[LDA] BiAgSrBa [F-43m, cubic], (110)-oriented surface, 11.5 Å thin film: ionization potential = 3.21 eV
[optB88-vdW] NbRb2O3F, (100) film, thickness ~10 Å, Na replacing the outermost Rb atoms: ionization potential = 5.02 eV
[rVV10] AsP3 [Cm, monoclinic], sheet, 3-layer-thick film (remark: doubtful): ionization potential = 5.55 eV
[r²SCAN] Pb7Se6Te [C2/m], (100) surface, 13.6 Å film: ionization potential = 4.62 eV
[rVV10] BiSbSeTe2 [Cm], sheet, 1 layer: ionization potential = 5.31 eV
[r²SCAN] LuLi2KSb2 [P-3m1, trigonal], (11-20)-oriented surface, 4.6 Å thin film: ionization potential = 3.77 eV
[PBEsol] beta-CrRbCl3, (100)-oriented surface, 6.0 Å thin film (remark: not the ground state): ionization potential = 3.21 eV
[r²SCAN] Na4LiI5 [Immm], (100) surface, 4.4 Å film: ionization potential = 6.14 eV
[LDA] HfSHBr, sheet (remark: doubtful): ionization potential = 6.75 eV
[HISS] AsSBr [P21/m], sheet, 1 layer: ionization potential = 7.05 eV
[PBEsol] Zn2CdS2Se [P63mc, hexagonal], (10-10)-oriented surface, 10.3 Å thin film: ionization potential = 5.77 eV
[PBEsol] BeZn4S5 [R3m], (11-20) surface, 3.7 Å film: ionization potential = 6.25 eV
[LDA] GaS [Pnnm, orthorhombic], (100)-oriented surface, 10.4 Å thin film: ionization potential = 5.82 eV [measured: GaS (P63/mmc): ionisation energy 6.5 eV]
[HSE12s] Ag2BiSbSe4 [Imma], (110) surface, 11.4 Å film: ionization potential = 4.95 eV
[PBEsol+D3(BJ)] SnCaO3, (110) film, around 12 Å in thickness, indices relative to the ordered structure's axes, outermost Ca exchanged for Sr (remark: doubtful: the cells may differ in a second way, such as a distortion that only some of them made, so their differences needn't come from the stated change): ionization potential = 5.01 eV
[HSE06] AlSCl, neutral sulfur monovacancy in a sheet, supercell size: 36 atoms (remark: doubtful): ionization potential = 8.28 eV
[PBEsol] ZrO2, (110) film, about 7 Å thick, with Sn for the outermost Zr: ionization potential = 6.85 eV
[vdW-DF-C09] GaBiO3 [P21/c, monoclinic], (001)-oriented surface, 7.5 Å thin film: ionization potential = 5.84 eV
[r²SCAN+rVV10] MnSr2O3F [P4/nmm, tetragonal], (100)-oriented surface, 3.8 Å thin film (remark: not the ground state): ionization potential = 3.86 eV
[MGGAC] Al2TeSe4 [I4/m, tetragonal], (100)-oriented surface, 11.2 Å thin film: ionization potential = 6.50 eV
[HSE06] ZnCdS2 [Cm, monoclinic], (010)-oriented surface, 5.9 Å thin film: ionization potential = 6.54 eV
[r²SCAN+D3(BJ)] PtSSe [Cm, monoclinic], sheet, number of layers: 1 (remark: doubtful): ionization potential = 6.64 eV
[HSE06] ScGeTaO6 [P42nm, tetragonal], (100)-oriented surface, 9.3 Å thin film: ionization potential = 8.89 eV
[r²SCAN] Zn4MgS4Te [R3m, rhombohedral], (11-20)-oriented surface, 7.9 Å thin film: ionization potential = 5.75 eV